formula  symmetry  functional  result
CuC12N4H8Br2  P-1  r2SCAN+rVV10  average partial charge on copper by Bader partitioning 1.01 e; average partial charge on carbon by Bader partitioning 0.36 e; average partial charge on nitrogen by Bader partitioning -1.30 e; average partial charge on hydrogen by Bader partitioning 0.13 e; average partial charge on bromine by Bader partitioning -0.58 e
Cu2CoLa8  C2/m  DFT (r2SCAN)  average partial charge on lanthanum by Bader partitioning 0.63 e; average partial charge on cobalt by Bader partitioning -1.76 e; average partial charge on copper by Bader partitioning -1.66 e
Sn2ScKCl8  P-1  r2SCAN+rVV10  average partial charge on potassium by Bader partitioning 0.87 e; average partial charge on scandium by Bader partitioning 2.01 e; average partial charge on tin by Bader partitioning 1.35 e; average partial charge on chlorine by Bader partitioning -0.70 e
CsV3O12Te2  P6_3  DFT (r2SCAN)  average partial charge on cesium by Bader partitioning 0.92 e; average partial charge on vanadium by Bader partitioning 2.32 e; average partial charge on tellurium by Bader partitioning 2.44 e; average partial charge on oxygen by Bader partitioning -1.06 e
In3Pd2NiY3  P-62m  DFT (r2SCAN)  average partial charge on yttrium by Bader partitioning 1.67 e; average partial charge on nickel by Bader partitioning -0.86 e; average partial charge on palladium by Bader partitioning -1.56 e; average partial charge on indium by Bader partitioning -0.34 e
RuYCa2O6  Pc  DFT (r2SCAN)  average partial charge on calcium by Bader partitioning 1.58 e; average partial charge on yttrium by Bader partitioning 2.23 e; average partial charge on ruthenium by Bader partitioning 2.13 e; average partial charge on oxygen by Bader partitioning -1.25 e
Al4CaO7  Pmn2_1  DFT (r2SCAN)  average partial charge on calcium by Bader partitioning 1.68 e; average partial charge on aluminum by Bader partitioning 2.56 e; average partial charge on oxygen by Bader partitioning -1.70 e
Li2GaAlTe4  I-4  r2SCAN+rVV10  average partial charge on lithium by Bader partitioning 0.87 e; average partial charge on gallium by Bader partitioning 0.75 e; average partial charge on aluminum by Bader partitioning 2.02 e; average partial charge on tellurium by Bader partitioning -1.13 e